Computed values

Ar bound to the Al vacancy in cubic OsAl [#221] (Ar coordination: 7 Al + 4 Os, one Os atom shifted from Os site to Al site) was studied in DFT-r2SCAN, where its energy quantum of the softest of the three localised argon vibrations with the host held fixed equals 24 meV, its energy quantum of the second-highest of the three localised argon vibrations with the host held fixed equals 24 meV and its energy of the highest of the three local vibrational modes of Ar in a frozen host lattice equals 29 meV.